Calculated properties

With DD-RSH-CAM, we obtain for hafnium-site gallium (Ga_Hf) in ordered Hf0.5Zr0.5O2 (space group Cmmm) (remark: the carriers may be the host's own; a charge may not be stable; this method missed its lab check) a transition level ε(−3/−1) measured down from the CBM of 0.48 eV. With r²SCAN, we obtain for self-trapped holes (a peroxide at charge +2) in amorphous Ga-Zn oxide (Ga:Zn = 1:5) (on atoms within a few Å of an O site at the top of the valence band, originally bonded to Ga at 1.89 Å, Zn at 2.02 Å, Zn at 2.08 Å, Zn at 2.16 Å) (remark: a learned potential made the glass; not checked against measurements, and a related check on crystals missed; one site in one model) a transition level ε(0/+2) measured down from the CBM of 1.27 eV and a transition level ε(0/+2) measured from the VBM of 0.10 eV. With r²SCAN, we obtain for H_i defect in amorphous In-Ge oxide, cation ratio In:Ge = 5:1 (number of atoms: 155, sample index: 2) (remark: a learned potential made the glass; not checked against measurements; the RPA puts such levels lower in energy; corrected for the glass's own relaxation) an energy below the CB edge at which the formation energies of the most stable +1 site and the most stable -1 site cross (hydride only for charge -1) of -1.60 eV and a (+1/-1) charge transition level below the conduction band minimum, between the most stable site of each charge state of -1.05 eV. Calculations on Mo on N's site in free-standing monolayer h-BN with dielectric-dependent range-separated hybrid r²SCAN (remark: the conduction band edge is a weakly bound state; such values missed their lab check) yield a transition level ε(0/+1) measured down from the CBM of 5.72 eV and a transition level ε(−1/0) measured down from the CBM of 1.96 eV. With DD-PBE0, we obtain for a substitutional chlorine impurity (Cl_O) in an amorphous oxide of In and Zn in the atomic ratio 1:2 (on a fourfold-coordinated O site with Zn (1.96, 2.03 Å) and In (2.06, 2.46 Å) neighbors in the defect-free host) (remark: a learned potential made the glass; not checked against measurements; one site in one model; one of its charges may have a lower form; the ion has left its site, so it's more like an interstitial near a neutral vacancy; includes a lasting rearrangement of the glass) a transition level ε(−1/+1) measured down from the CBM of -0.26 eV. With HSE, we obtain for carbon in an interstitial position (C_i) in trigonal Te (remark: an unsure finite-size correction; a lower state may be missing; spin-orbit coupling matters here, and is left out; a charge may not be stable; this method missed its lab check) a transition level ε(+1/+2) measured down from the CBM of 0.49 eV, a transition level ε(0/+1) measured down from the CBM of 0.39 eV and a transition level ε(−1/0) measured down from the CBM of 0.29 eV. With HSE, we obtain for H_i defect in amorphous In-Al oxide, cation ratio In:Al = 2:1 (averaged over sites) (remark: a learned potential made the glass; not checked against measurements; the RPA puts such levels lower in energy) an E_CBM − ε(+1/-1) (hydride only for q = -1) of -0.79 eV. Calculations on W on Ti's site in tetragonal PbTiO3 (space group P4mm) with HSE (remark: spin-orbit coupling matters here, and is left out; a less sure level; less sure for a partly filled d or f shell; the host's gap is unsure) yield a transition level ε(0/+1) measured down from the CBM of 0.12 eV. Calculations on an O vacancy in amorphous In-Ga-Sn oxide (In:Ga:Sn = 4:1:1) (mean over 3 sites with 3 In around the O site) with HSE (remark: a learned potential made the glass; not checked against measurements; the RPA puts such levels lower in energy; leaves out sites that trap nothing; some of its traps are shallow in r2SCAN, and may ionise in a larger cell) yield a thermodynamic transition level ε(+2/0) measured downwards from the CBM, after any downhill hop in each charge state of -0.86 eV. With HSE06 (relaxed in HSE06), we obtain for a substitutional chlorine impurity (Cl_O) in an amorphous oxide of In and Ga in the atomic ratio 1:5 (at the oxygen site whose three bonds to gallium measured 1.87, 1.91 and 1.92 Å before defect formation) (remark: a learned potential made the glass; not checked against measurements; one site in one model; one of its charges may have a lower form; includes a lasting rearrangement of the glass) a transition level ε(−1/+1) measured down from the CBM of -1.01 eV. Calculations on vacant O site in amorphous Sn–Zn oxide (Sn:Zn = 2:1) (averaged over sites) with r²SCAN (remark: a learned potential made the glass; not checked against measurements; the RPA puts such levels lower in energy; some of its traps are shallow in r2SCAN, and may ionise in a larger cell) yield a transition level ε(0/+2) measured down from the CBM of -0.57 eV, a thermodynamic transition level ε(+2/0) measured downwards from the CBM, after any downhill hop in each charge state of -0.77 eV and an ε(+2/0) referenced downward from E_CBM, both charge states constrained to one site of -0.28 eV. With r²SCAN, we obtain for Cl on O's site in amorphous Ga2O3 (at an O site originally bonded to Ga at 1.79 Å, Ga at 1.86 Å, Ga at 1.98 Å) (remark: a learned potential made the glass; not checked against measurements; one site in one model; one of its charges may have a lower form; the ion has left its site, so it's more like an interstitial near a neutral vacancy; includes a lasting rearrangement of the glass) a transition level ε(−1/+1) measured down from the CBM of 0.07 eV. With HSE, we obtain for vacant O site in amorphous Sn–Zn oxide (Sn:Zn = 1:2) (4 sites averaged, 2 Sn and 2 Zn around the O site) (remark: a learned potential made the glass; not checked against measurements; the RPA puts such levels lower in energy; some of its traps are shallow in r2SCAN, and may ionise in a larger cell) a transition level ε(0/+2) measured down from the CBM of -0.13 eV, a thermodynamic transition level ε(+2/0) measured downwards from the CBM, after any downhill hop in each charge state of -0.32 eV and an ε(+2/0) referenced downward from E_CBM, both charge states constrained to one site of -0.04 eV. With HISS, we obtain for interstitial O in amorphous In-Ga-Zn-O with an In:Ga:Zn atomic ratio of 3:2:1 (at a site where it rests at charge 0 as a peroxide ion, with O bonded to Ga at 1.89 Å, Ga at 2.06 Å, and O bonded to Ga at 2.08 Å, In at 2.15 Å, In at 2.34 Å) (remark: a learned potential made the glass; not checked against measurements, and a related check on crystals missed; a single hole may be bound too weakly; one site in one model) a transition level ε(−2/−1) measured down from the CBM of 1.87 eV and a transition level ε(−2/−1) measured from the VBM of 1.63 eV. With DD-RSH-CAM, we obtain for nitrogen in an interstitial position (N_i) in ordered Ge0.25Si0.75 (space group P-4m2) (ordered phase of the alloy) (remark: a lower state may be missing; a charge may not be stable; this method missed its lab check) a transition level ε(−1/0) measured down from the CBM of 0.07 eV. Calculations on substitutional F at the O site in low-density amorphous InGaZnO4 (ρ = 5.24 g/cm³) (on a fourfold-coordinated O site with Ga (1.86, 1.90 Å) and Zn (2.03, 2.27 Å) neighbors in the defect-free host) with DD-PBE0 (remark: a learned potential made the glass; not checked against measurements; one site in one model; one of its charges may have a lower form; the ion has left its site, so it's more like an interstitial near a neutral vacancy; includes a lasting rearrangement of the glass) yield a transition level ε(−1/+1) measured down from the CBM of 0.05 eV.